Calculated properties

(10-1)-oriented V32N3 surface (space group P2/m) by r²SCAN => surface formation energy 2.83 J m-2
(100)-oriented Ca2SnO4 surface (space group Pbca) by r²SCAN => surface formation energy 1.20 J m-2
(103)-oriented ThWSi2 surface (space group Pnma) by LDA => surface formation energy 1.98 J m-2
(112)-oriented Ag16Mg7SnGe8O32 surface (space group I-4) by r²SCAN => surface formation energy 0.80 J m-2
(-111)-oriented Ba8Sr7MoO4(O2)14 surface (space group P1) by r²SCAN => surface formation energy 0.51 J m-2
LaIr2As2 (space group P4/nmm), (111) surface by r²SCAN+rVV10 => surface formation energy 1.25 J m-2
(10-1)-oriented Ti3SnO8 surface (space group P2) by r²SCAN => surface formation energy 1.36 J m-2
ZrMoO5 (space group C2/c), (110) surface by r²SCAN => surface formation energy 0.51 J m-2
(11-1)-oriented NaAg7Ga8Se8S8 surface (space group P1) by r²SCAN => surface formation energy 0.39 J m-2
(11-26)-oriented NbBe3 surface (space group R-3m) by r²SCAN => surface formation energy 2.84 J m-2
(201)-oriented CaPd3As2 surface (space group C2/m) by r²SCAN => surface formation energy 0.98 J m-2
(110)-oriented Zn15SnGe16As8P24 surface (space group P1) by r²SCAN (remark: may be polar) => surface formation energy 0.76 J m-2
(110)-oriented Sc4Co3Ru surface (space group Im-3m) by r²SCAN => surface formation energy 1.89 J m-2
(10-13)-oriented Ti9O2N4 surface (space group P-3c1) by r²SCAN => surface formation energy 2.29 J m-2
La2Al7 (space group C2/m), (10-1) surface by r²SCAN => surface formation energy 0.98 J m-2
Ni2O(PO4) (space group I4_1/amd), (213) surface by r²SCAN => surface formation energy 1.32 J m-2
K2HfF6 (space group C2/c), (111) surface by r²SCAN+rVV10 => surface formation energy 0.42 J m-2
(2-10)-oriented CrZr15O32 surface (space group P1) by r²SCAN => surface formation energy 1.22 J m-2
(010)-oriented ZrSn2Se4 surface (space group Pbam) by r²SCAN+rVV10 => surface formation energy 0.20 J m-2
(114)-oriented CuGa3As2Te2 surface (space group P-4m2) by r²SCAN+rVV10 => surface formation energy 0.64 J m-2
(010)-oriented NiVTe2 surface (space group Pmna) by r²SCAN => surface formation energy 0.05 J m-2
(013)-oriented ScPtSi2 surface (space group Pnma) by r²SCAN => surface formation energy 1.57 J m-2
(101)-oriented CoIn3Al8Sb12 surface (space group P1) by r²SCAN+rVV10 => surface formation energy 0.70 J m-2
(110)-oriented Ta5Sn4 surface (space group I4/m) by r²SCAN => surface formation energy 0.54 J m-2
(21-31)-oriented CaCdPb surface (space group P-62m) by r²SCAN => surface formation energy 0.68 J m-2
(211)-oriented PtPb2 surface (space group I4/mcm) by r²SCAN => surface formation energy 0.42 J m-2
(10-11)-oriented YSi2 surface (space group P6/mmm) by r²SCAN => surface formation energy 0.61 J m-2
(001)-oriented orthorhombic LaCrO3 surface by r²SCAN => surface formation energy 1.60 J m-2
Mo (space group Im-3m), (110) surface by r²SCAN+rVV10 => surface formation energy 3.39 J m-2; vs expt.: Mo (bcc, Im-3m): mean surface energy 2.2 J/m²
(101)-oriented Pb2CdTeO6 surface (space group P2_1/c) by r²SCAN+rVV10 (remark: perhaps lowered by a distortion) => surface formation energy 1.23 J m-2
(10-1)-oriented Pt3Ge surface (space group C2/m) by r²SCAN => surface formation energy 1.50 J m-2
(100)-oriented Nb3Zn3N surface (space group Fd-3m) by r²SCAN+rVV10 => surface formation energy 2.77 J m-2